{"compound": "Sn2O3", "space_group": "R-3", "system": "at 600 K", "method": "r2SCAN+rVV10", "median phonon mean free path for heat conduction [nm]": 81, "v_median of heat-carrying phonons [km/s]": 2.9, "median heat-carrier lifetime [ps]": 26}
{"compound": "MgZn2CrN4", "space_group": "Pmn21", "method": "DFT (r2SCAN)", "phonon free energy Fph(50 K) [meV atom⁻¹]": 75, "phonon free energy Fph(100 K) [meV atom⁻¹]": 74, "phonon free energy Fph(200 K) [meV atom⁻¹]": 66, "phonon free energy Fph(298 K) [meV atom⁻¹]": 51, "phonon free energy Fph(600 K) [meV atom⁻¹]": -28, "phonon free energy Fph(1000 K) [meV atom⁻¹]": -186}
{"compound": "CsTlY2S4", "space_group": "P-6m2", "system": "at 300 K", "method": "r2SCAN+rVV10", "a-axis lattice thermal conductivity of a single 100 nm grain [W/m·K]": 2.7, "κL ∥ b (within one 100 nm grain) [W/m·K]": 2.7, "grain-interior phonon thermal conductivity parallel to c at 100 nm grain size [W/m·K]": 0.62}
{"compound": "CaMg2CrN4", "space_group": "Pmn21", "method": "DFT (r2SCAN)", "electronic part of the relative permittivity (εel)": 5.43, "ionic permittivity": 6.14, "refractive index (RI)": 2.33, "linear birefringence": 0.059, "sub-bandgap reflectance": 0.160, "αel [Å³ per formula unit]": 14.9}